First-principles data

A surface Si atom (bonded to 2 Si, and to N and F of the adsorbate; 2.9 Å below the adsorbate-free surface's top heavy atom) beside reacted NF3 (split into N (on Si) and 3 × F (on Si)) on silicon (100) surface (2×1) whose dimers each carry one hydrogen atom and one OH group, with all the groups on the same side of the row (coverage 0.85 per nm²) was studied in PBEsol ΔSCF on r2SCAN+rVV10 geometries (remark: other products may be lower), where its core-level Si 2p3/2 binding energy (from the vacuum level of the adsorbate-free surface, calibrated to one measured line) equals 105.70 eV and its core-level Si 2p3/2 binding-energy shift (relative to the substrate's own line) equals 1.99 eV.
Within RPBE ΔSCF on r2SCAN+rVV10 geometries, a C atom (bonded to O and Ru; one of 2 alike) of intact adsorbed tricarbonyl(1,3-cyclohexadiene)ruthenium on bare TiN(100) (coverage 0.86 per nm²) (remark: its lab check passed, but had no case like this) is found to have a core-level C 1s binding energy (from the Fermi level, calibrated to one measured line) of 286.09 eV.
Within r2SCAN, a Ga atom (neighbours O at 1.84, 1.88 and 1.93 Å; H at 1.59 Å; nearest metal Zn at 3.02 Å; 1.59 Å from the defect) at interstitial H (charge -1; as H on metal; nearest metals Ga at 1.6 Å, In at 2.2 Å, Zn at 2.5 Å, In at 3.4 Å and Ga at 3.5 Å) in amorphous InGaZnO_x (In/Ga/Zn molar ratio 1/1/4) (remark: not checked against measurements; a learned potential made the glass; usually not the lowest form at this charge; includes a lasting rearrangement of the glass; without the cell's charged background, about 0.2 eV higher per unit of positive charge; with the core hole its sign may differ) is found to have an initial-state Ga 1s binding-energy shift (relative to its element's mean in the defect-free film) of 0.51 eV and an initial-state Ga 1s binding-energy shift (relative to the same atom without the defect) of 0.33 eV.
An O atom (bonded to 3 In and 1 Zn; 3.13 Å from the defect) at interstitial H (charge -1; as a hydroxyl; nearest metals In at 2.3 Å, Zn at 2.4 Å, In at 2.6 Å, In at 2.7 Å and In at 3.4 Å) in amorphous InGaZnO_x (In/Ga/Zn molar ratio 4/1/1) was studied in r2SCAN (remark: not checked against measurements; a learned potential made the glass; it may ionize in a larger cell; metals trap two of the electrons, and in HSE06 such forms are almost never as stable as charge +1; includes a lasting rearrangement of the glass; without the cell's charged background, about 0.2 eV higher per unit of positive charge; with the core hole its sign may differ), where its initial-state O 1s binding-energy shift (relative to its element's mean in the defect-free film) equals -0.22 eV and its initial-state O 1s binding-energy shift (relative to the same atom without the defect) equals -0.06 eV.
Within transition-state theory with Eckart tunneling on r2SCAN-D4//ωB97X-D3(BJ), the gas-phase abstraction Ru(cymene)(chd) + H → Ru(cyclo[C(CH(CH2)(CH3))CHCHC(CH3)CHCH])(chd) + H2 (chd: 1,3-cyclohexadiene, cymene: p-cymene) (remark: not checked against measurements) is found to have a log10 of the rate constant in cm³ molecule⁻¹ s⁻¹ (100 °C, high-pressure limit) of -12.3, a log10 of the rate constant in cm³ molecule⁻¹ s⁻¹ (200 °C, high-pressure limit) of -12.0, a log10 of the rate constant in cm³ molecule⁻¹ s⁻¹ (300 °C, high-pressure limit) of -11.8 and a log10 of the rate constant in cm³ molecule⁻¹ s⁻¹ (400 °C, high-pressure limit) of -11.6.
B on Al's site next to Be on Al's site in wurtzite AlN [P63mc] (charge -1, C1 symmetry, local vibrational mode: the only one, in a phonon gap) was studied in r2SCAN (remark: its lab check passed, but had no case like this), where its harmonic wavenumber equals 598 cm-1 and its harmonic wavenumber (¹⁰B in place of ¹¹B at the defect's B) equals 601 cm-1.
tetragonal (P42/nmc) HfO2:Sr with Sr at a cation-site fraction of 6.25% and compensating V_O at an O-site fraction of 3.12% (clamped to the polar phase's (001) plane at 0% biaxial strain, in its own lowest orientation, one quasi-random Hf30Sr2O62 cell) was studied in r2SCAN+rVV10 (remark: the tetragonal cell is distorted, and is tetragonal only on average), where its density equals 10.064 g/cm³ and its effective polar phonon frequency equals 263 cm-1.
the reaction FeOBr2(g) + e⁻ → FeOBr⁻(g) + Br(g) was studied in CCSD(T)//ωB97X-D3(BJ) (remark: not checked against measurements; some of this molecule's thresholds have a large triples correction), where its thermochemical threshold energy at 0 K equals -0.76 eV.
Within B3LYP-D4/C-PCM, the second intermediate in the aqueous cleavage of the Si-N bond of Si(NHSiH3)2F-NHSiH3 (a cluster model of silicon nitride) by water (3 further explicit waters, in pure water, associative path; at this point: adduct) is found to have a Si-N distance (bond to the leaving group) of 1.997 Å, a Si-O distance (new bond) of 1.691 Å and an angle between the new bond and the bond to the leaving group of 85 degrees.
KGa [Pnma] (r2SCAN structure, axes b < c < a) was studied in HSE06 (remark: this method found a gap on its coarse mesh, which may be false), where its mean Fermi velocity equals 5.92 ×10⁵ m/s.
Within r2SCAN+rVV10, one Sr atom on free-standing graphene with a divacancy whose 4 rim atoms are replaced by O (remark: this method missed its lab check; the highest hop lies on one face, not in the crossing) is found to have an energy relative to the free atom (at the transition state for passing through) of -1.16 eV, an energy relative to bulk Sr (at the transition state for passing through) of 0.82 eV and an energy relative to an adatom on the pristine sheet (at the transition state for passing through) of 0.10 eV.
Within r2SCAN, hydrogen interstitial (H_i) in a-InGaZnO4 quenched at a rate of 270 K/ps (Fermi level at the conduction band minimum, against ½H2) (remark: a learned potential made the glass; not checked against measurements; some of its traps are shallow in r2SCAN, and may ionise in a larger cell) is found to have a standard deviation over sites of the formation energy (charge -1) of 0.43 eV.